VCr₂AlB₄ [Pmmm] by r²SCAN => largest atomic moment 1.20 μB, magnetisation 0.00 T, size of the spin polarisation at Fermi level 0.00 %, lead of parallel spins over the best other order -28 meV per magnetic atom
Bi2GeS4 [R-3m] by HSE06+D3 => volume 23.1 Å³ per atom
Li3BN2 [I41/amd] by G₀W₀@r2SCAN => computed least direct gap by G0W0 with spin-orbit coupling 5.59 eV, computed excess of the least direct gap over the band gap by G0W0 with spin-orbit coupling 0.00 eV
NdCrO4 [I41/amd] by PBE0 (remark: 4f moments left out) => magnetic moment 0.00 μB per atom